First-principles data

When the band of the O-H stretch of OH bonded to Ru and Si (one mode per cell) at the reacting site before the step O-Ru(EtCp)* + N2H4 → O-Ru(NHNH2)* + EtCpH (earlier: Ru(EtCp)(dmpd) binds at O-H and loses dmpd as Hdmpd; dmpd = 2,4-dimethylpentadienyl) on SiO2(101) (α-cristobalite, 4.9 single silanols/nm²) (1.6 nm² per periodic cell) is calculated with r²SCAN+rVV10 (remark: such values missed their lab check in r2SCAN+rVV10), the harmonic wavenumber is 3789 cm-1, the anharmonic wavenumber (Morse estimate) is 3604 cm-1 and the harmonic wavenumber with D in place of H is 2758 cm-1.